CsCdSb (P63/mmc, #194) / r2SCAN+rVV10 / energy above competing phases 18 meV/atom
CeFe8Ni4 (I4/mmm) / r2SCAN / energy above competing phases 48 meV/atom / states at Fermi level 0.60 per eV per atom